{"formula": "cubic La₄Ir₆O₁₉", "sg": "I23", "xc": "DFT (r2SCAN)", "maximum atomic magnetic moment μ_max [μB]": 0.63, "saturation magnetization [T]": 0.06, "energy change from FM to the most stable non-FM ordering [meV per magnetic atom]": -8}
{"formula": "tetragonal Ag₂MnGeTe₄", "sg": "I4̄", "xc": "DFT (r2SCAN)", "maximum atomic magnetic moment μ_max [μB]": 4.34, "saturation magnetization [T]": 0.00, "energy change from FM to the most stable non-FM ordering [meV per magnetic atom]": -14}
{"formula": "tetragonal CuAlOTe", "sg": "P4/nmm", "xc": "DFT (r2SCAN)", "maximum atomic magnetic moment μ_max [μB]": 0.07, "saturation magnetization [T]": 0.09, "magnitude of the spin polarisation of the Fermi-level density of states [%]": 37}
{"formula": "Sr3MnTiO7", "sg": "Cmcm", "xc": "r2SCAN+U", "maximum atomic magnetic moment μ_max [μB]": 2.55, "saturation magnetization [T]": 0.00, "energy change from FM to the most stable non-FM ordering [meV per magnetic atom]": -12}